Q: What does r2SCAN+rVV10 give for a Mo adatom on Pt(111) (remark: the program warned about an electronic state)?
A: The shortest interatomic distance to Pt at the equilibrium adsorption site (lowest in energy) is 2.32 angstrom, the perpendicular height over the clean surface's highest atom, in the most favorable site is 1.54 angstrom, the atoms-in-molecules (AIM) charge at the lowest-energy site is 1.04 e, the absolute Hirshfeld spin moment of the adatom at its most stable site is 0.00 μ_B and the hcp−fcc hollow-site energy difference is 0.150 eV.